First-principles data

Crystal & System & Method & Remark & Result \\
\hline
S diffusing along the Rh(111)/TiN(111) CSL interface (N termination) & 16:13 coincidence cell, rotation angle 13.9°, TiN strained by -0.4% and -0.4% & RPBE & the same calculation in r2SCAN missed its lab check; an idealized interface & energy of substitutional S relative to the lowest-energy S configuration there 0.02 eV; energy of substitutional S paired with an Rh-site vacancy, relative to the lowest-energy S state there 0.00 eV \\
S transport along the Σ7 symmetric tilt grain boundary of fcc Rh (boundary plane (321), tilt axis [-111]) & - & RPBE & the same calculation in r2SCAN missed its lab check & energy of substitutional S relative to the lowest-energy S configuration there 0.00 eV; energy of substitutional S paired with an Rh-site vacancy, relative to the lowest-energy S state there 0.64 eV; relative stability of the S interstitial/interstitialcy (energy above the lowest-energy S state there) 0.10 eV \\